Q: What does PBEsol on rescaled RPBE geometries give for the N–vacancy complex in Ni (Fm-3m, cubic) (ferromagnetic, N next to 5 Ni) (remark: not checked against measurements)?
A: The binding energy of interstitial N to the vacancy (positive if they attract, without zero-point energy) is 0.39 eV and the binding energy of interstitial N to the vacancy (positive if they attract, with zero-point energy from RPBE) is 0.39 eV.